Computed values

Calculations on dilute-limit Ga incorporation in Ta2Mo2C3 [No. 12] with DFT (r2SCAN) yield a Ga solution enthalpy of 2.27 eV, a heat of solution of gallium at its solubility limit of 2.78 eV and a volume change per Ga solute atom of -0.8 Å^3.